First-principles data

At the r2SCAN meta-GGA level, a Mg8ZnN6(11-20) slab (P6_3/mcm, No. 193) shows an ionization potential of 3.32 eV.

At the r²SCAN+rVV10 level, a Tl2Cd5Se8(100) slab (I-4m2, No. 119) shows an ionization potential of 5.99 eV.